Simulation summary

Within CCSD(T)//ωB97X-D3(BJ), Ir(CH2CHCH2)(CO)2 + NH3 → IrH(CH2CHCH2)(NH2)(CO)2 (gas phase, oxidative addition) (remark: the same calculation in ωB97M-V missed its lab check on activation energies; its basis overbinds saddles with such heavy atoms, so the barrier is probably too low) is found to have a Δ‡H at 298 K (singlet PES, referenced to separated reactants) of 132.2 kJ mol⁻¹.
the gas-phase reaction Al(CH3)I2 → AlI + CH3I was studied in PBE0-D3(BJ) (remark: the same calculation in ωB97M-V missed its lab check on main-group barriers), where its activation enthalpy ΔH‡ at 298 K, one step equals 369.1 kJ mol⁻¹ and its Eyring activation entropy at 298 K and 1 bar (single step) equals 13 J/(mol K).